Simulation summary

crystal  symmetry  system  theory  remark  result
Ir(100) slab, initially bare, with O surface coverage of 3.4 atoms per square nanometre  -  reaction H2O(g) → O(surface) + H2(g), 1.18 nm^2 surface supercell  rev-vdW-DF2//r2SCAN+rVV10  r2SCAN+rVV10 missed its lab check  mean reaction energy (from zero up to this coverage) 0.31 eV
β-Si3N4  P63/m  complex formed by a Ti-for-Si substitution and a C-for-Si substitution (Ti_Si–C_Si), spin magnetic moments of 0 and 1 μB in charge states -2 and -3, respectively, metastable in charge state -2  r²SCAN  it has rearranged away from the named sites; such energies were too low in their lab check  vertical emission energy if radiative (electron capture at charge -2) 0.18 eV; vertical photoionization energy (electron release from charge -3) 1.47 eV; vertical emission energy if radiative (hole capture at charge -3) 3.52 eV; vertical photoionization energy (hole release from charge -2) 4.81 eV
SiHCl3* → SiCl3* + H*, Ni/Si-terminated NiSi(111), 0.6 iPr-dad nm⁻² precoverage  -  1.54 nm² cell, iPr-dad: 1,4-diisopropyl-1,4-diazabutadiene  harmonic transition-state theory on RPBE//rev-vdW-DF2  may be too fast, as any rise to the separated fragments isn't counted; the reactant is unbound in this method, so this means little  log10 of the forward rate constant in s⁻¹ (200 °C) 7.1; log10 of the forward rate constant in s⁻¹ (300 °C) 7.9; log10 of the forward rate constant in s⁻¹ (400 °C) 8.5
amorphous Ga-Zn-O with Ga:Zn = 1:2  -  Ga atom (with a share of the trapped electrons; neighbours O at 1.89, 1.93 and 1.94 Å; nearest metal Zn at 2.47 Å; 1.49 Å from the defect) at an O vacancy (charge 0; the missing O was bonded to 1 Ga and 2 Zn; nearest metals Ga at 1.5 Å, Zn at 1.5 Å, Zn at 2.1 Å, Ga at 3.2 Å and Zn at 3.4 Å)  LAK ΔSCF on r2SCAN geometries  not checked against measurements; a learned potential made the glass  core-level Ga 2p binding-energy shift (relative to its element's mean in the defect-free film) -0.06 eV
wurtzite GaN  -  complex formed by a Zn-for-Ga substitution and a Cd-for-Ga substitution (Zn_Ga–Cd_Ga), charge 0, spin 1, about C1 symmetry, nucleus: Ga with 4 N at 1.93 to 1.95 Å, 1.93 Å from the atom with the most spin, mean of 2 alike  DD-PBE0 on HSE06 geometries  the sign means little, as η is near 1  quadrupole coupling eQVzz/h of ⁶⁹Ga -6.16 MHz
HfO2  Pca21  Al on Hf's site next to a vacancy of O, charge +2, spin 1/2, on the O site with 4 Hf at a mean 2.18 Å, about C1 symmetry, nucleus: Hf with 6 O at 2.00 to 2.20 Å, 3.24 Å from the atom with the most spin  PBEsol on HSE06 geometries  the electron may be partly the host's own  net spin on the atom (in its Voronoi cell) -0.003 electrons
silicon (001) (clean, 2x1 reconstruction)  -  band of the bend of GeH bonded to three Si (2 modes per cell) at the reacting site after the step NH3(g) → NH2* + H* (at neighbouring atoms of two dimers in one row (bare Ge and bare Ge)), supercell cross-section 2.4 nm²  GGA-PBEsol  not checked against measurements; the product may have lower forms; rough, from few k-points  infrared intensity (per cell, summed over both in-plane directions) 790 km/mol
a-In–Ga–Zn–O with cation ratio In:Ga:Zn = 1:2:1  -  O atom (bonded to 1 Ga and 2 Zn; 2.84 Å from the defect) at interstitial H (charge +1; as a hydroxyl; nearest metals Ga at 2.5 Å, Zn at 2.5 Å, Zn at 2.6 Å, In at 2.8 Å and Ga at 3.0 Å)  r²SCAN  not checked against measurements; a learned potential made the glass; without the cell's charged background, about 0.2 eV higher per unit of positive charge; with the core hole its sign may differ  initial-state O 1s binding-energy shift (relative to its element's mean in the defect-free film) -0.32 eV; initial-state O 1s binding-energy shift (relative to the same atom without the defect) 0.05 eV
arsenic dangling bond with two Ga and one In back-bond neighbors near the interface between Al2O3 and In0.5Ga0.5As(110)  -  1.0 Å into the In0.5Ga0.5As from interface 1, the upper (110) face of In0.5Ga0.5As against Al2O3, total charge 0, reaction: As• + H2O → As-OH + H  r²SCAN  one path at one site in one model; the released atom ends up bonded, not free; an end point may not be fully relaxed; not checked against measurements  energy of the final state relative to the neutral dangling bond alone and H2O in the gas 1.00 eV
gas-phase oxidative addition Mo(EtCp)2 + NH3 → MoH(EtCp)2(NH2)  -  -  PBE0-D3(BJ)//ωB97X-D3(BJ)  the same calculation in ωB97M-V missed its lab check on transition metals' reaction enthalpies  reaction enthalpy at 298 K -43.1 kJ/mol
As at the bcc Mo Σ3(110) twist grain boundary  -  1 solute atom per 0.84 nm²  GGA-PBEsol  only its sign in r2SCAN was checked against measurements  Rice-Wang change in the work of separation per solute atom (negative if embrittling) (solute at its most stable site on either fracture surface) -2.07 eV
Pt  Fm-3m  Re_Pt at the unstable stacking fault along the 1/6[11-2] slip path on (111)  r²SCAN  -  Bader charge of Re (on the site nearest the fault plane) 0.99 e; distance from Re to its nearest atom (on the site nearest the fault plane) 2.721 Å; Bader charge of Re (far from the fault) 1.00 e; distance from Re to its nearest atom (far from the fault) 2.73 Å; relaxation volume (far from the fault) -1.1 Å³
isolated Pt adatom at the B-type step (triangular microfacet) on Zr(0001)  -  -  GGA-PBEsol  -  distance to the nearest Zr atom (at the step's foot) 2.62 Å; magnitude of its Hirshfeld spin moment (at the step's foot) 0.00 μB
ZnO  P63mc  Hg substituting for Zn at a mixed (a+c) threading dislocation, Burgers vector b = 1/3⟨11-23⟩, ξ ∥ [0001], glide plane (1-100), most stable core structure found, defect spacing of 10.4 Å along the dislocation line  dielectric-dependent r2SCAN hybrid on r2SCAN geometries  the same calculation in r2SCAN missed its lab check in Si; may not be converged with the cell's size  binding energy to the dislocation (positive if they attract, charge 0) 0.85 eV
alpha-quartz GeO2  -  complex formed by the H interstitial and a Hf-for-Ge substitution (H_i–Hf_Ge), q = 0, S = 1/2, approximately C1 symmetry  r2SCAN on HSE06 geometries  this charge is never the stable one  net spin on all the Ge atoms 0.44 electrons; net spin on all the H atoms 0.02 electrons; net spin on all the Hf atoms 0.05 electrons; net spin on all the O atoms 0.49 electrons
zincblende InP  -  complex formed by antisite P on the In sublattice and a Cd-for-In substitution (P_In–Cd_In), ground-state structure at each charge state q  HSE06  a charge isn't stable at this strain  transition level above the valence band top at a hydrostatic volume change of +1.5% (0/-1) 1.303 eV; transition level above the valence band top at +2% biaxial strain in the (001) plane in the most favourable orientation (0/-1) 1.190 eV